First-principles data

Within r2SCAN+rVV10, a loss peak (mostly the O-H stretch of weakly hydrogen-bonded OH bonded to Si; the lower in wavenumber of 2 such) in the infrared difference spectrum (after less before, reacting groups only, field normal to the surface, 20 cm-1 line width) of the step O-HfBr3* + NH3 → O-HfBr2(NH2)* + HBr (earlier: HfBr4 binds at O-H and loses Br as HBr) on hydroxylated α-cristobalite SiO$_2$(101) (single silanols, 4.9 OH/nm²) (slab model with a cell area of 1.6 nm²) (remark: not checked against measurements; the product may have lower forms) is found to have a decrease in IR intensity per cell (single-line equivalent, matched by peak height) of 120 km/mol.